Within PET-OMAD, anharmonic (SCPH), on a structure that the potential relaxed and DFT didn't, Cs2Sb3Te6 [C2/m] (temperature: 300) is found to have a lowest static frequency in the superlattice at 300 K by SCPH in a learned potential of 10 cm⁻¹, a static frequency of the softest mode that doubles the cell at 300 K by SCPH in a learned potential of 10 cm⁻¹, an anharmonicity σ, with zero-point motion, at 300 K by SCPH in a learned potential of 0.36, a vibrational free energy at 300 K by SCPH in a learned potential of -86.8 meV per atom, a temperature from which it is stable by SCPH in a learned potential of 0.0 K and an anharmonicity σ, without zero-point motion, at 300 K by SCPH in a learned potential of 0.35.